Computed values

Task: estimate the r2SCAN+U and HSE06 result for Cr₂ScBiO₆ in R3, no. 146.
Answer: ε_s 23

Q: What does DFT-r2SCAN give for PtZnTeO₆ in P3̄1c, no. 163?
A: The ε_s is 12.

Task: estimate the r2SCAN and r2SCAN+rVV10 result for ordered ZrSe₁.₅S₀.₅ in Pmn2₁, no. 31.
Answer: ε_s 35

Task: estimate the DFT-r2SCAN result for SnNa₄O₄ in P1̄, no. 2.
Answer: ε_s 7

Task: estimate the r2SCAN+U and HSE06 result for CrSrF₄ in I4/mcm, no. 140.
Answer: ε_s 7

Q: What does DFT-r2SCAN give for nitratine (NaNO₃) in R3̄c, no. 167?
A: The ε_s is 5.
When it is measured, the static permittivity is 5.2 (293 K).

Q: What does DFT-r2SCAN give for PdSmKO₃ in C2/m, no. 12?
A: The ε_s is 13.

Q: What does DFT-r2SCAN give for GaCoMnTa in F4̄3m, no. 216?
A: The ε_s is 58.